Si(100)-(2×1), with one H on each dimer atom, etch step H2O2(g) → H2O (near the surface, with no covalent bond to it) + O (on its neighbour Si and a further Si), with the surface's Si-Si parted (the first reaction of H2O2 near the Si-Si back bond of (*Si)2(*SiH)SiH), 1.18 nm² cell by r²SCAN+rVV10 => change in zero-point energy from the adsorbed state to the transition state -0.05 eV, ZPE correction to the transition-state energy (vs. separated reactants) -0.02 eV, ZPE contribution to the adsorption energy of the unreacted adsorbed state 0.03 eV, ZPVE correction to ΔE_rxn (product relative to separated reactants) 0.05 eV
hydroxylated α-quartz SiO₂(0001) surface with a geminal silanol density of 9.7 OH/nm², etch step (*O)2Si(OH)2 + HF(g) + NH3(g) → (*O)SiF(OH)2 + *OH + NH3(g) (HF breaking the Si-O back bond, with NH3 as the proton's relay), 1.44 nm² cell by r²SCAN+rVV10 => change in zero-point energy from the adsorbed state to the transition state 0.13 eV, ZPE correction to the transition-state energy (vs. separated reactants) 0.29 eV, ZPE correction to the coadsorption energy of the two reactant molecules before reaction 0.16 eV, zero-point contribution to the reaction energy with reactants and products both at infinite separation 0.10 eV